Simulation summary

Formula	Space group	System	Method	Remark	¹⁷O quadrupole coupling constant [MHz]	Atomic spin population (Voronoi partitioning) [electrons]
InGaZnO4	P2/m	Hf on In's site next to Zn on Ga's site, Ga and Zn ordered in rows, charge +1, spin 1/2, on the In site with 6 O at a mean 2.19 Å, about Cs symmetry, nucleus: O with 1 Ga at 1.94 Å and 2 Zn at 2.05 Å, with the most spin	r2SCAN on HSE06 geometries	-	-9.33	0.667
rutile GeO2	P42/mnm	pair made of an As-for-Ge substitution and a vacant O site, charge 0, spin 1/2, about Cs symmetry, nucleus: O with 1 As at 1.90 Å and 2 Ge at 1.90 to 1.95 Å, 4.38 Å from the atom with the most spin	r2SCAN on HSE06 geometries	this charge is never the stable one	8.71	0.018